Simulation summary

According to HSE06, the (010) face of NO$_3$Sc$_3$ (space group P2$_1$/m) (4.7 Å film) has a mean nearest-neighbour distance of 2.001 Å, a z$_{max}$ − z$_{min}$ of the slab's atomic positions of 5.261 Å and a min. internuclear distance of 1.906 Å.

According to HSE03, a (10$\bar{1}$0)-oriented film of intermetallic CoPt (about 9 Å thick) has a calculated band gap E$_g$ of 0.00 eV.

According to PBEsol, a Br-for-Te substitution in a sheet of S$_3$TaTeW (1 in 6) has a density of electronic states g(E) within roughly 0.4 eV on either side of the Fermi level of 0.448 states/eV per atom.

According to HSE12, a (010) film of MgTe (about 14 Å thick) has an ionization energy of 6.51 eV.